Simulation summary

GaN, iron–sulfur complex (Fe<sub>Ga</sub>–S<sub>N</sub>), charge +1, spin 5/2, about C3v symmetry, nucleus: Ga with 3 N at 1.91 Å and 1 S at 2.26 Å, 3.75 Å from the atom with the most spin, mean of 3 alike
functional: r²SCAN on HSE06 geometries
⁶⁹Ga quadrupole coupling constant: 40.8 MHz
N↑ − N↓ in the atom's Voronoi cell: 0.007 electrons

beta-Ga<sub>2</sub>O<sub>3</sub>, substitutional bismuth impurity at the gallium site (Bi<sub>Ga</sub>), charge +1, spin 1/2, on the Ga site with 6 O at a mean 2.00 Å, about Cs symmetry, nucleus: Ga with 6 O at 1.93 to 2.09 Å, 5.52 Å from the atom with the most spin, mean of 2 alike
functional: r²SCAN on HSE06 geometries
⁶⁹Ga quadrupole coupling constant: 11.5 MHz
N↑ − N↓ in the atom's Voronoi cell: 0.001 electrons